Computed values

PBEsol on HSE06 geometries gives Ir on Si's site in zinc-blende SiGe [F-43m] (an ordered alloy, charge 0, spin 1/2, about C3v symmetry, nucleus: Ir with 4 Ge at 2.38 to 2.39 Å, part of the defect and with the most spin) (remark: transition-metal guests' couplings missed their lab check; the orbital term is left out, and may be large; the isotropic part lacks core polarization) an anisotropic ¹⁹³Ir hyperfine constant b (A∥ = a + 2b) of 13.4 MHz.
r²SCAN on HSE06 geometries gives an Ir-on-Ti substitution (Ir_Ti) in rutile titania (charge +3, spin 1, about D2h symmetry, nucleus: Ir with 6 O at 1.88 to 1.89 Å, part of the defect and with the most spin) (remark: transition-metal guests' couplings missed their lab check; the ground state is unsure; the orbital term is left out, and may be large; the isotropic part lacks core polarization; in a test radical the isotropic part was over 25% off the all-electron value) an anisotropic ¹⁹³Ir hyperfine constant b (A∥ = a + 2b) of 7.66 MHz.